When LuScS₂Cl₂ (Pmm2) is calculated with r²SCAN+rVV10, the electron occupation of the 5d subshell per lutetium atom is 1.9, the electron occupation of the 4f subshell per lutetium atom is 14, the DOS-weighted average of E − E_VBM over occupied Lu 4f states is -3.52 eV, the electron occupation of the 3d subshell per scandium atom is 1.5, the electron occupation of the 3p subshell per sulfur atom is 4.8 and the DOS-weighted average of E − E_VBM over occupied S 3p states is -1.82 eV.
We ran r2SCAN meta-GGA on FeSc7Cl12 (R-3) and found that its electron occupation of the 3d subshell per iron atom is 7.0, its DOS-weighted average of E − E_VBM over occupied Fe 3d states is -1.63 eV, its electron occupation of the 3d subshell per scandium atom is 1.7, its DOS-weighted average of E − E_VBM over occupied Sc 3d states is -2.84 eV, its electron occupation of the 3p subshell per chlorine atom is 5.5 and its DOS-weighted average of E − E_VBM over occupied Cl 3p states is -5.74 eV.
We ran r2SCAN meta-GGA on La3Si2O8F (C2/c) and found that its electron occupation of the 2p subshell per oxygen atom is 4.9, its DOS-weighted average of E − E_VBM over occupied O 2p states is -1.99 eV, its electron occupation of the 2p subshell per fluorine atom is 5.6 and its DOS-weighted average of E − E_VBM over occupied F 2p states is -2.99 eV.
When Zr₂PdIn (P4/mmm) is calculated with r2SCAN meta-GGA, the electron occupation of the 5p subshell per indium atom is 2.3 and the indium 5p band centre (filled states only, Fermi level at zero) is -2.69 eV.